Computed values

At the WC level, Cd2MgHgS2Te2 (#8) (remark: doubtful: it includes the strain energy of another functional's geometry) shows an excess enthalpy over a mechanical mixture of P3m1 CdHgSTe and P3m1 CdMgSTe of -10.84 meV per atom.